Calculated properties

Formula & Space group & System & Functional & Remark & Result \\
\hline
CaPtCuGe2 & I-4m2 & - & PBEsol & - & formation energy from the elements -0.59 eV/atom \\
MgHg$_3$SeTe$_3$ & Cm & - & r²SCAN & - & average bond length from Hg to its 4 closest atoms 2.801 Å \\
CoCuAg$_8$ & Cmmm & - & SOGGA & not the ground state; doubtful: it includes the strain energy of another functional's geometry & formation energy from the elements 0.17 eV/atom \\
HHgOF & Pnma & - & DD-RSH-CAM & - & calculated smallest direct gap 3.698 eV \\
AgAl$_2$Se$_3$I & Cm & with the lattice vectors of AgAl$_2$S$_3$I & r²SCAN & - & calculated band-gap energy 2.15 eV \\
Hf2MnRh & P4/mmm & - & r²SCAN & - & softest optical mode frequency at q = 0 (negative if unstable) 85.84 1/cm \\
NbW & Fd$\bar{3}$m & -3% uniaxial strain parallel to [001] & PET-OMat-S (machine-learned potential) & - & E$_{strain}$ 11.27 meV per atom; uniaxial normal stress (compression negative) -7.286 GPa \\
CdHgS$_2$ & R3m & - & PET-OMAD-S (machine-learned potential) & without LO-TO splitting & highest-frequency Γ mode without LO–TO splitting 289 1/cm \\
CaH$_2$CdO$_2$Cl$_2$ & P3m1 & - & PBEsol & - & static ε$_r$ 8.2 \\
Ca$_2$Sn$_2$GeP & P4mm & - & PBEsol & - & formation energy from the elements -0.55 eV/atom \\
In$_3$PAs$_2$ & I$\bar{4}$m2 & - & LDA & - & elastic stiffness constant C$_{44}$ 39.14 GPa; Poisson's ratio (Voigt–Reuss–Hill average) 0.297; empirically estimated Vickers hardness 4.454 GPa; longitudinal wave speed c$_L$ in a polycrystal 4.334 km/s; transverse sound velocity v$_t$ of the polycrystalline aggregate 2.328 km/s; elastic-constant Debye temperature T$_D$ 258.9 K \\
W$_3$Fe$_5$ & P4/mmm & P = 3 GPa & PBEsol+SOC & - & net magnetic moment μ 1.17 μ_B/atom \\
PbSnSSe & R3m & +0.8% uniaxial strain parallel to [1$\bar{1}$00] & r²SCAN & - & softest optical mode frequency at q = 0 (negative if unstable) 16.54 1/cm \\
ZrIr2Ga & I4/mmm & - & vdW-DF-cx & - & calculated band-gap energy 0.00 eV \\
YTi$_3$ & P6$_3$/mmc & - & r²SCAN & - & electrical resistivity at 300 K 67.3 μΩ cm \\
BaCrNiAs$_2$ & I$\bar{4}$m2 & P = 16 GPa & LAK & doubtful & electronic DOS in a window of about ±0.2 eV centered on the Fermi energy 0.253 states/eV per atom; spin polarization near E$_F$ 88.48 %; max. atomic spin moment m$_s$ 2.774 μ_B \\
Cd$_4$Cu$_4$As$_3$P & I4mm & with the lattice vectors of Mg$_4$Cu$_4$As$_3$P & PBEsol & - & nearest-neighbor distance averaged over all atoms 2.504 Å; mean Cd-site bond distance (CN = 9) 2.804 Å \\
TiAs$_2$S$_6$ & R3 & biaxial ε$_∥$ = -0.75%, (0001) plane & PET-OMAD-S+D3(BJ) (machine-learned potential) & without LO-TO splitting & highest-frequency Γ mode without LO–TO splitting 413 1/cm \\
TiMoCu & P4/nmm & biaxial ε$_∥$ = -0.75%, (100) plane & PET-MAD-S 1.6 (machine-learned potential) & - & E$_{strain}$ 1.188 meV per atom; average in-plane normal stress (+ tensile, − compressive) -1.740 GPa \\
Al$_6$NP$_2$As$_3$ & P3m1 & - & r²SCAN & - & softest optical mode frequency at q = 0 (negative if unstable) 52.04 1/cm \\
NbW$_3$Ti$_2$C$_3$ & P3m1 & - & PET-MAD-S 1.6 (machine-learned potential) & - & incompressibility 234 GPa \\
In$_6$GaAs$_3$Sb$_4$ & Cm & - & r²SCAN & - & mean atomic volume 31.3 Å³ per atom \\
Ag$_2$InScO$_4$ & P$\bar{3}$m1 & - & LAK & doubtful: it includes the strain energy of another functional's geometry & formation energy from the elements -2.01 eV/atom \\
Cs2AgAs & Cmcm & - & PBEsol & - & directional harmonic mean hole mass ⟨1/m$_h$*⟩⁻¹ 0.979 m0; G$_{VRH}$ 7.09 GPa; Young's modulus (Voigt–Reuss–Hill average) 18.83 GPa; Poisson's ratio (Voigt–Reuss–Hill average) 0.329; longitudinal wave speed c$_L$ in a polycrystal 2.286 km/s \\
CaZn3S4 & Amm2 & - & r2SCAN+D3(BJ) & - & electron effective mass m* 0.20 m0 \\
Na3LiCl2I2 & C2 & - & r²SCAN & doubtful & directional harmonic mean hole mass ⟨1/m$_h$*⟩⁻¹ 5.009 m0 \\
Au2ZnGeS3Te & Cm, no. 8 & - & SevenNet-0 (machine-learned potential) & doubtful: it relaxed to a cell whose proportions differ from the given one's by over 8%; without LO-TO splitting & highest-frequency Γ mode without LO–TO splitting 306 1/cm \\
InAlB$_2$P$_4$ & Pmm2 & P = 2.5 GPa & r²SCAN & - & softest optical mode frequency at q = 0 (negative if unstable) 90.43 1/cm \\
MgBe$_2$Se$_3$ & Cc & - & LDA & doubtful: it includes the strain energy of another functional's geometry & formation energy from the elements -0.91 eV/atom \\
anhydrite (CaSO4) & Cmcm & +1.6% uniaxial strain along [100] & HSE06 & - & calculated smallest direct gap 8.539 eV \\
CdGaSbS & R3m & - & MVS & - & directional harmonic mean hole mass ⟨1/m$_h$*⟩⁻¹ 0.216 m0 \\
V4SnB2Se & P-6m2 & on the lattice of V4SnC2Se & HSE06 & - & electronic DOS in a window of about ±0.2 eV centered on the Fermi energy 0.403 states/eV per atom \\